DFT results

| crystal | space group | system | functional | remark | result |
|---|---|---|---|---|---|
| rhombohedral strontium platinum chloride (SrPtCl6) | R-3m | with the lattice vectors of SrPtBr6 | DD-RSH-CAM | - | computed bandgap 5.0 eV |
| K3SiBr7 | P4/mbm | - | DFT (LDA) | doubtful | harmonic average of the effective mass of holes over crystal directions 1.157 m₀ |
| tetragonal SnPb4Se3Te2 | I4mm | - | DFT-PBEsol | - | E_f -0.4 eV per atom |
| trigonal MoHf4S8Te2 | P3m1 | - | optB86b-vdW | - | electronic DOS in a window of about ±0.4 eV centered on the Fermi energy 0.341 states/eV per atom |